Calculated properties

compound  space group  system  theory  remark  result  lab value
Ba2SrSb2  P-3m1  -  PET-MAD-S 1.6 (machine-learned potential)  -  formation enthalpy -1.27 eV atom⁻¹  -
monoclinic Ba6 Co1 Ge3 Ni2  Cm  -  PBEsol+DMFT  -  largest long-lived d-shell local moment in the paramagnetic state 0.552 μ_B; largest unscreened (instantaneous) d-shell local moment 1.422 μ_B; m*/m_band 1.297  -
tetragonal Hf1 O4 Si1  I4_1/amd  ε_[110] = -1%, uniaxial  r2SCAN  -  cell length a 6.569 Å; lattice parameter c 5.979 Å; density 6.967 g/cm³; mean nearest-neighbour distance 1.704 Å; shortest bond length from O to its first coordination sphere 1.622 Å; longest center-to-vertex distance in the O coordination polyhedron 1.622 Å  unstrained Hf1 O4 Si1 (tetragonal, I41/amd): density = 7 g/cm³ (298 K); unstrained Hf1 O4 Si1 (zircon type (hafnon), I41/amd): a = 6.573 Å (synthetic)
Rb2CaMgF6  Fm-3m  -  HSE06  -  computed minimum direct band gap 9.222 eV  -
tetragonal Fe1 Sn4  I4/mmm  -  optPBE-vdW  -  density of states N(E) averaged over approximately E_F ± 0.4 eV 0.701 states/eV per atom  -
orthorhombic O4 Zn2 Zr1  Imma  -  SevenNet-0 (machine-learned potential)  -  min. optical phonon freq. at Γ (imag. as negative) 49.13 cm-1  -
V5Au  Cmmm  -  HISS  without LO-TO splitting  ω_max(Γ) 335 cm-1  -
trigonal Al2 As3 Ga1  P3m1  (10-10) in-plane biaxial strain of -1%  PBEsol  -  V/N 22.5 Å³ per atom  -